detailed balance with unit sticking on r²SCAN+rVV10//rev-vdW-DF2 gives Rh(acac)3 adsorbed on Si-terminated MnP-type RhSi(011) (axes b < a < c) (acac: acetylacetonate) (remark: the same calculation in rev-vdW-DF2 missed its lab check on binding energies) a log10 k$_{des}$ (s⁻¹) at 200 °C of -1.0, a log10 k$_{des}$ (s⁻¹) at 300 °C of 2.8 and a log10 k$_{des}$ (s⁻¹) at 400 °C of 5.5. scalar-relativistic Hartree-Fock predicts that an isolated pair of neutral Be and Ne atoms (lowest electronic state found, relative to the separate atoms) (remark: not checked against measurements) has an interatomic potential at 1.2 Å of 4.069 eV, an interatomic potential at 1.3 Å of 2.966 eV, an interatomic potential at 1.4 Å of 2.314 eV, an interatomic potential at 1.5 Å of 1.900 eV, an interatomic potential at 1.6 Å of 1.605 eV and an interatomic potential at 1.8 Å of 1.166 eV. r²SCAN+rVV10 predicts that H2 adsorbed on a full inhibitor layer of (dimethylamino)trimethylsilane (bound by SiMe3(NMe2) → SiC5H14N* + ½ H2; 1.9 per nm²) on clean Ru(0001) surface (supercell area of 1.57 nm²) (remark: includes a rearrangement of the surface; the adsorbed molecule has a nearly broken bond) has a nearest-neighbour distance from the molecule's H to surface Ru of 1.68 Å, a Δd/d$_0$ of the molecule's most elongated H-H bond upon adsorption of 31 % and an adsorbate net charge from Bader analysis of -0.11 e. PBE0-D3(BJ)//ωB97X-D3(BJ) gives the gas-phase dissociative ionization e⁻ + PhCN → Ph⁺ + CN + 2 e⁻ (parent molecule: benzonitrile) a thermodynamic energy threshold E$_{thr}$ at 0 K of 14.14 eV.